a shorted capacitor of polar (Pca21) Hf0.5Zr0.5O2 (001) between N-ended TiN(111) electrodes, 8 cation planes thick, ordered alloy, rock-salt TiN strained to fit the film, abrupt single-domain model, polarization counted from cubic fluorite, with 1 O added for each outermost cation at its top interface, polarized away from the top interface, planes counted from the interface that the polarization points away from
functional: r²SCAN+rVV10
remark: not checked against measurements; an electrode reconstructed
Fermi-level density of states of cation layer 1: 0.00056 per eV per cation
Fermi-level density of states of cation layer 2: 3.9e-05 per eV per cation
Fermi-level density of states of cation layer 3: 2.4e-06 per eV per cation
Fermi-level density of states of cation layer 4: 8.2e-07 per eV per cation
Fermi-level density of states of cation layer 5: 3.9e-06 per eV per cation
Fermi-level density of states of cation layer 6: 2.3e-05 per eV per cation

RuAl(110)/FE-Hf0.5Zr0.5O2(001) (Pca2_1)/RuAl(110) junction at zero bias (short circuit), 10 cation planes thick, ordered alloy, CsCl-type RuAl strained to fit the film, abrupt single-domain model, polarization counted from cubic fluorite, planes counted from the interface that the polarization points away from
functional: r²SCAN+rVV10
remark: not checked against measurements
Fermi-level density of states of cation layer 1: 0.062 per eV per cation
Fermi-level density of states of cation layer 2: 0.0030 per eV per cation
Fermi-level density of states of cation layer 3: 0.00022 per eV per cation
Fermi-level density of states of cation layer 4: 1.6e-05 per eV per cation
Fermi-level density of states of cation layer 5: 1.1e-06 per eV per cation
Fermi-level density of states of cation layer 6: 2e-06 per eV per cation

w-AlN(0001) capacitor (Cr(001) electrodes, shorted, V = 0), 8 cation planes thick, bcc Cr strained to fit the film, abrupt single-domain model, planes counted from the interface that the polarization points away from
functional: r²SCAN+rVV10
remark: not checked against measurements
Fermi-level density of states of cation layer 1: 0.012 per eV per cation
Fermi-level density of states of cation layer 2: 0.00082 per eV per cation
Fermi-level density of states of cation layer 3: 9.7e-05 per eV per cation
Fermi-level density of states of cation layer 4: 1.6e-05 per eV per cation
Fermi-level density of states of cation layer 5: 5.3e-05 per eV per cation
Fermi-level density of states of cation layer 6: 0.00050 per eV per cation

slab of Pca2_1 Hf0.5Zr0.5O2(001) in contact on both sides with the (001) surface of short-circuited nickel electrodes, film thickness 10 cation planes, ordered cation arrangement, misfit strain taken up by fcc Ni, sharp interfaces, no domain walls, P measured from cubic fluorite and directed away from the interface at plane 1
functional: r²SCAN+rVV10
remark: not checked against measurements
Fermi-level density of states of cation layer 1: 0.038 per eV per cation
Fermi-level density of states of cation layer 2: 0.0022 per eV per cation
Fermi-level density of states of cation layer 3: 0.00013 per eV per cation
Fermi-level density of states of cation layer 4: 1.1e-05 per eV per cation
Fermi-level density of states of cation layer 5: 1.1e-06 per eV per cation
Fermi-level density of states of cation layer 6: 1.9e-06 per eV per cation

a shorted capacitor of polar (Pca21) Hf0.5Zr0.5O2 (001) on Ti-ended TiN(111) and under Al(111), 8 cation planes thick, ordered alloy, rock-salt TiN and fcc Al strained to fit the film, abrupt single-domain model, polarization counted from cubic fluorite, polarized toward the top interface, planes counted from the interface that the polarization points away from
functional: r²SCAN+rVV10
remark: not checked against measurements; the top electrode is strained by up to 6.9%; an electrode reconstructed
Fermi-level density of states of cation layer 1: 0.20 per eV per cation
Fermi-level density of states of cation layer 2: 0.0087 per eV per cation
Fermi-level density of states of cation layer 3: 0.00091 per eV per cation
Fermi-level density of states of cation layer 4: 7.6e-05 per eV per cation
Fermi-level density of states of cation layer 5: 7.1e-05 per eV per cation
Fermi-level density of states of cation layer 6: 0.00069 per eV per cation

zero-bias junction of w-Zn0.67Mg0.33O(0001) with Ti-terminated TiC(111) on both sides, t = 8 cation planes, chain-ordered alloy with zigzag chains of the less abundant cation, B1 TiC lattice-matched to the film by strain, single domain, numbering starting at the interface P points away from
functional: r²SCAN+rVV10
remark: not checked against measurements; the electrode is strained by up to 6.1%; an interface reacted
Fermi-level density of states of cation layer 1: 0.015 per eV per cation
Fermi-level density of states of cation layer 2: 0.0060 per eV per cation
Fermi-level density of states of cation layer 3: 0.0030 per eV per cation
Fermi-level density of states of cation layer 4: 0.0012 per eV per cation
Fermi-level density of states of cation layer 5: 0.00069 per eV per cation
Fermi-level density of states of cation layer 6: 0.0049 per eV per cation

short-circuited RuO2(100)/Hf0.5Zr0.5O2(001)/RuO2(100) capacitor with a polar Pca2_1 film and O-terminated electrodes, 6 cation planes thick, ordered alloy, rutile RuO2 strained to fit the film, abrupt single-domain model, polarization counted from cubic fluorite, polarity named as it started, planes counted from the interface that the polarization points away from
functional: r²SCAN+rVV10
remark: not checked against measurements; the film distorted out of its phase
Fermi-level density of states of cation layer 1: 0.050 per eV per cation
Fermi-level density of states of cation layer 2: 0.0028 per eV per cation
Fermi-level density of states of cation layer 3: 0.00032 per eV per cation
Fermi-level density of states of cation layer 4: 0.00026 per eV per cation
Fermi-level density of states of cation layer 5: 0.0030 per eV per cation
Fermi-level density of states of cation layer 6: 0.055 per eV per cation